| Formula | Space group | Case | Method | Electronic density of states near the Fermi level (within about 0.4 eV) [states/eV per atom] |
|---|---|---|---|---|
| Pd5HgP | P4/mmm | neutral Hg vacancy, 28-atom cell | optB88-vdW | 0.537 |
| tetragonal Ca2 Cu1 Ir1 N1 | P4/mmm, tetragonal | neutral iridium vacancy, 30 atoms per supercell | r²SCAN | 0.360 |
| hexagonal Al3 Rh1 Ta2 | P63/mmc, hexagonal | niobium substitutional on tantalum, 1 out of 12 | r2SCAN-L | 0.604 |
| nine-layer rhombohedral BaRuO3 | - | - | vdW-DF3-opt1 | 0.606 |